Calculated properties

Task: estimate the MACE-MPA-0 (machine-learned potential) result for HfSr2AsO6 (P21/c, monoclinic) (remark: without LO-TO splitting).
Answer: highest optical phonon frequency at Γ 694 cm⁻¹

Q: What does SevenNet-l3i5 (machine-learned potential) give for PtW8 (I4/mmm, tetragonal) (remark: without LO-TO splitting)?
A: The highest optical phonon frequency at Γ is 193 cm⁻¹.

Task: estimate the PET-OMat-S (machine-learned potential) result for TiFeCoIn (F-43m) (remark: without LO-TO splitting).
Answer: highest optical phonon frequency at Γ 236 cm⁻¹

Q: What does PET-MAD-S 1.6 (machine-learned potential) give for PbSi4C4Sn (Cm) (remark: without LO-TO splitting)?
A: The highest optical phonon frequency at Γ is 748 cm⁻¹.

Task: estimate the MACE-MPA-0 (machine-learned potential) result for ZnAu2LaGe (P4/nmm, tetragonal) (remark: without LO-TO splitting).
Answer: highest optical phonon frequency at Γ 199 cm⁻¹

Task: estimate the PET-MAD-S 1.6 (machine-learned potential) result for Ir4CuZnGa2 (P4/mmm) (remark: without LO-TO splitting).
Answer: highest optical phonon frequency at Γ 245 cm⁻¹

Q: What does PBEsol give for Be4CsSb3 (P4/mmm, tetragonal) (remark: without LO-TO splitting)?
A: The highest optical phonon frequency at Γ is 474 cm⁻¹.

Q: What does GFN1-xTB (tight binding) give for Al5GaP5As (P3m1, trigonal) (remark: without LO-TO splitting)?
A: The highest optical phonon frequency at Γ is 432 cm⁻¹.

Q: What does PET-MAD-S 1.6+D3(BJ) (machine-learned potential) give for Ga7AlTe2Se6 (P3m1) (remark: without LO-TO splitting)?
A: The highest optical phonon frequency at Γ is 399 cm⁻¹.

Task: estimate the PET-OMAD-S+D3(BJ) (machine-learned potential) result for CF4 (C2/c) (at 8 GPa) (remark: without LO-TO splitting).
Answer: highest optical phonon frequency at Γ 1293 cm⁻¹

Q: What does MACE-MPA-0 (machine-learned potential) give for NiRu2OsLa2 (C2/m, monoclinic) (remark: without LO-TO splitting)?
A: The highest optical phonon frequency at Γ is 214 cm⁻¹.

Task: estimate the SevenNet-0 (machine-learned potential) result for Co4Ti3Mg (R-3m, rhombohedral) (remark: without LO-TO splitting).
Answer: highest optical phonon frequency at Γ 280 cm⁻¹